{"compound": "adsorbed CF2 on TMS-capped α-cristobalite SiO2(101), 2.4 O-TMS/nm² and 2.4 OH/nm²", "system": "undissociated, 0.61 molecules/nm²", "method": "r²SCAN+rVV10", "remark": "one of several forms of this termination; at best metastable, as a reacted form is lower in r2SCAN+rVV10", "shortest nonbonded distance from adsorbate C to surface H [Å]": 2.05, "largest change in C-F bond length on adsorption [Å]": -0.015}